r2SCAN+rVV10 gives monoclinic NbTe₂ [No. 12] a shear modulus G of 26 GPa and an E of 65 GPa.

r2SCAN+U+rVV10 gives MnInO(AsO4) [C2/c] a maximum magnetic moment on an individual atom of 4.12 μ_B, a magnetic polarization J of 0.00 T and an energy of the lowest non-ferromagnetic order relative to the ferromagnetic state of -4 meV per magnetic atom.

r2SCAN+rVV10 predicts that alpha-BeSO₄ has a shear modulus G of 38 GPa and an E of 86 GPa.

r2SCAN+rVV10 gives Ru₂Ag₃As₅ [No. 62] an atomic volume of 18 Å^3/atom.

r2SCAN+rVV10 predicts that NiCoMoS₄ [No. 5] has a formation energy per atom of -0.7 eV atom⁻¹.

DFT-r2SCAN predicts that V₃CrFe₂ [No. 164] has a shear modulus G of 88 GPa and an E of 207 GPa.

DFT-r2SCAN gives V₈WGe [No. 12] a maximum magnetic moment on an individual atom of 0.49 μ_B, a magnetic polarization J of 0.13 T, an absolute spin polarisation at the Fermi level of 2 % and an energy of the lowest non-ferromagnetic order relative to the ferromagnetic state of 6.7 meV per magnetic atom.

DFT-r2SCAN gives BaV₃NS₄ [No. 8] an atomic volume of 19 Å^3/atom.

r2SCAN+rVV10 predicts that CrTeI [No. 156] has a D_calc of 5.75 g/cc, an E_compound − E_competing phases of -2 meV atom⁻¹ and a cohesive energy per atom of 3.11 eV atom⁻¹.

r2SCAN+U gives Fe₂F₇ [No. 74] an atomic volume of 14 Å^3/atom.

r2SCAN+DMFT at 600 K with a fixed double counting, paramagnetic gives Mg₄Sc₃Ti₅S₁₆ [No. 166] (double counting: fixed, bands: r2scan, kelvin: 600) a charge gap of the paramagnetic DMFT solution of 0.0 eV, a largest PM-state long-lived site magnetic moment along one axis calculated with DMFT of 0.66 μ_B and a largest equal-time local moment along one axis in DMFT of 1.53 μ_B.

DFT-r2SCAN predicts that TaMoO [No. 31] (remark: the magnetic order is undecided) has a magnetic moment of 0.0 μB/atom.

r2SCAN+rVV10 gives IrTeF₇ [No. 1] an atomic volume of 15 Å^3/atom.

DFT-r2SCAN predicts that InIrO [No. 115] has an atomic volume of 14 Å^3/atom.

r2SCAN+rVV10 gives V₃PdSb₃ [No. 5] a maximum magnetic moment on an individual atom of 1.26 μ_B, a magnetic polarization J of 0.07 T, an absolute spin polarisation at the Fermi level of 12 % and an energy of the lowest non-ferromagnetic order relative to the ferromagnetic state of -22 meV per magnetic atom.

DFT-r2SCAN predicts that Zn₂AuInO₄ [No. 166] has a D_calc of 7.95 g/cc, an E_compound − E_competing phases of 11 meV atom⁻¹ and a cohesive energy per atom of 3.92 eV atom⁻¹.